Computed values

* gas-phase reaction GaMe2(NHEt) → GaMe2(NH2) + C2H4: ωB97M-V//PBE0-D3(BJ) (remark: not checked against measurements; a lower saddle may have been missed) ΔH‡ (298 K), one step 288.3 kJ/mol, single-step barrier height in Gibbs free energy at 298 K and 1 bar 287 kJ/mol, single-step barrier height in Gibbs free energy at 500 K and 1 bar 286 kJ/mol, single-step barrier height in Gibbs free energy at 700 K and 1 bar 286 kJ/mol
* the gas-phase protolysis TiBr4 + HI → TiBr3I + HBr: r2SCAN-D4//ωB97X-D3(BJ) (remark: the same calculation in ωB97M-V missed its lab check on activation energies) activation enthalpy ΔH‡ at 298 K for the singlet pathway from isolated reactants 50.2 kJ/mol
* gas-phase ligand exchange GeCl4 + Al(N(CH3)2)3 → GeCl3N(CH3)2 + Al(N(CH3)2)2Cl: PW6B95-D3(BJ)//ωB97X-D3(BJ) (remark: not checked against measurements) activation enthalpy ΔH‡ at 298 K for the singlet pathway from isolated reactants -7.7 kJ/mol
* protolytic elimination of HCl from SiCl₄ + H₂O₂ to form SiCl₃OOH in the gas phase: PBE0-D3(BJ)//ωB97X-D3(BJ) (remark: the same calculation in ωB97M-V missed its lab check on activation energies) activation enthalpy ΔH‡ at 298 K for the singlet pathway from isolated reactants 91.4 kJ/mol
* the gas-phase reaction Sn(OiPr)4 + NH3 → Sn(NH2)(OiPr)3 + iPrOH: r2SCAN-D4//PBE0-D3(BJ) (remark: not checked against measurements; the saddle lies below the separated products; the barrier from the reactants' complex may be much higher) one-step barrier height in enthalpy at 298 K with respect to the free reactants 2.1 kJ/mol
* homogeneous gas reaction CrO₂Cl₂ + CH₃OH → CrO(CH₃O)(OH)Cl₂ (addition route): r2SCAN-D4//ωB97X-D3(BJ) (remark: not checked against measurements) activation enthalpy ΔH‡ at 298 K for the singlet pathway from isolated reactants 95.6 kJ/mol
* the gas-phase reaction W(OiPr)6 → WH(OiPr)5 + Me2CO: r2SCAN-D4//PBE0-D3(BJ) (remark: not checked against measurements) ΔH‡ (298 K), one step 210.6 kJ/mol
* the gas-phase reaction GaH2(nPr) → GaH + C3H8: PBE0-D3(BJ) (remark: not checked against measurements) ΔH‡ (298 K), one step 215.3 kJ/mol, single-step entropy of the transition state relative to the reactants at 298 K and 1 bar -11 J/(mol K)
* gas-phase reaction CH3C(NH)NH2 → CH3CN + NH3: optB88-vdW//PBE0-D3(BJ) (remark: the same calculation in ωB97M-V missed its lab check on main-group barriers) enthalpy of activation at 298 K for a single step 246.6 kJ/mol
* gas-phase reaction WCl5 + SiH(NH2)3 → WHCl4 + SiCl(NH2)3, second reactant: a molecular model of a hydride on nitride; surface modeled: silicon nitride: PBE0-D3(BJ)//ωB97X-D3(BJ) (remark: not checked against measurements; another of the model's groups binds in the highest saddle, which may lie too low; strong spin-orbit coupling is left out) Δ‡H at 298 K (doublet PES, referenced to separated reactants) 0.0 kJ/mol
* gas-phase reaction Si(nPr)(NMe2)3 → SiH(NMe2)3 + propene: r2SCAN-D4//PBE0-D3(BJ) (remark: not checked against measurements) ΔH‡ (298 K), one step 320.1 kJ/mol
* gas-phase reaction MoOCl4 + Si(OH)2(OSiH3)2 → Mo(OSi(OH)(OSiH3)2)(OH)Cl4, second reactant: a molecular model of a geminal silanol; surface modeled: silica: r2SCAN-D4//ωB97X-D3(BJ) (ωB97X-V for some structures) (remark: not checked against measurements) activation enthalpy ΔH‡ at 298 K for the singlet pathway from isolated reactants 66.6 kJ/mol
* gas-phase reaction Zr(MeCp)2Me(OMe) + HF → Zr(MeCp)MeF(OMe) + MeCpH: PBE0-D3(BJ) (remark: not checked against measurements; the barrier from the reactants' complex may be much higher) one-step barrier height in enthalpy at 298 K with respect to the free reactants 44.4 kJ/mol, ΔS_act at 298 K, 1 bar (one step, reactants at infinite separation) -139 J/(mol K)
* the gas-phase ligand exchange AlH(CH3)2 + SiH3N(CH3)2 → AlH(N(CH3)2)(CH3) + SiH3CH3: ωB97M-V//ωB97X-D3(BJ) (remark: not checked against measurements) activation enthalpy ΔH‡ at 298 K for the singlet pathway from isolated reactants 4.7 kJ/mol
* gas-phase reaction Ir(C5Me5)(chd) + NH3 → Ir(NH2)(chd) + C5Me5H, chd: 1,3-cyclohexadiene: ωB97M(2)//PBE0-D3(BJ) (remark: not checked against measurements; the saddle lies below the separated products; the barrier from the reactants' complex may be much higher) one-step barrier height in enthalpy at 298 K with respect to the free reactants 186.8 kJ/mol
* gas-phase reaction SiCl3(CH2CH2CH3) + HOSiH2OSiH2OH → SiCl2(CH2CH2CH3)(OSiH2OSiH2OH) + HCl, path: proton relay through the neighboring OH; second reactant: a molecular model of a pair of neighbouring silanols; surface modeled: silica: r2SCAN-D4//ωB97X-D3(BJ) (remark: not checked against measurements; the direct proton transfer may be lower; part of the path wasn't followed, so the barrier may be higher) activation enthalpy ΔH‡ at 298 K for the singlet pathway from isolated reactants 49.5 kJ/mol